First-principles data

compound & space group & method & computed VBM–CBM gap [eV] & measured \\
\hline
LiBr & F-43m & GW (G₀W₀@PBE) & 7.40 & LiBr (rock salt, Fm-3m): band gap 7.6 eV (mostly low-temperature values) \\
InBiS2 & P3m1 & DFT-HSE06 & 1.51 & - \\